Computed values

Within r2SCAN+D3(BJ), La4H8BrCl3 (Pm) is found to have an electron effective mass of 2.50 m_e.

Within TASK, rhombohedral Na2PdCl6 (R-3, No. 148) is found to have an electron effective mass of 2.33 m_e.

monoclinic Mg2Si3O8 (C2/m, No. 12) was studied in PBEsol+D3(BJ), where its electron effective mass equals 0.41 m_e.

monoclinic SrCuInS3 (P21/m, No. 11) was studied in HISS, where its electron effective mass equals 0.27 m_e.

La2YScO6 (P21/c) was studied in DFT (r2SCAN), where its electron effective mass equals 1.61 m_e.

Within DFT-PBEsol, Na2CdSTe (P3m1) is found to have an electron effective mass of 0.13 m_e.

BaZnSeS (P2/m) was studied in DFT-PBEsol, where its electron effective mass equals 0.32 m_e.

Within DFT (LDA), Sr4ZnHg3O8 (R-3m) is found to have an electron effective mass of 0.52 m_e.

monoclinic Rh2P2SeS (P21, No. 4) was studied in mBJ (remark: doubtful), where its electron effective mass equals 1.37 m_e.

Sr5Ta2Sb2O15 (P3m1) was studied in DFT-PBEsol, where its electron effective mass equals 0.57 m_e.

Ba5Se2S2Te (Cm) was studied in DFT (r2SCAN) (remark: doubtful), where its electron effective mass equals 0.43 m_e.

Within hybrid DFT (HSE06), monoclinic BaCaB4F16 (C2/m, No. 12) is found to have an electron effective mass of 0.93 m_e.

orthorhombic ordered Ba0.25Sr0.75O2 (Pmm2, No. 25) was studied in AM05, where its electron effective mass equals 1.83 m_e.

monoclinic ordered Na0.75Li0.25O (Cm, No. 8) was studied in TASK, where its electron effective mass equals 1.34 m_e.

orthorhombic Bi2SnO5 (Cmc21, No. 36) was studied in AM05, where its electron effective mass equals 0.81 m_e.

monoclinic SiS2 (P21/c, No. 14) was studied in HSEsol, where its electron effective mass equals 0.54 m_e.

Rb2MgCdF6 (Fm-3m) was studied in r2SCAN+D3(BJ)-ATM, where its electron effective mass equals 0.54 m_e.

An isolated sheet of monoclinic SnCl2 (C2/m, No. 12) (2-layer slab) was studied in DFT (r2SCAN), where its electron effective mass equals 0.86 m_e.

CsRbOsO4 (I-4) was studied in DFT (LDA), where its electron effective mass equals 2.72 m_e.

Within DFT (r2SCAN), orthorhombic Sc2HfO5 (Cmcm, No. 63) is found to have an electron effective mass of 3.48 m_e.

An isolated sheet of β-As2Te3 (number of layers: 1) was studied in HISS+SOC, where its electron effective mass equals 0.10 m_e.

Within r2SCAN+D4, FrTlCl3 (Fm-3m) is found to have an electron effective mass of 0.31 m_e.

tetragonal Rb2HgGeSe4 (I-4, No. 82) was studied in DFT-PBEsol, where its electron effective mass equals 0.27 m_e.

monoclinic K2PdCd2Cl8 (C2/m, No. 12) was studied in DFT (r2SCAN) (remark: doubtful), where its electron effective mass equals 3.28 m_e.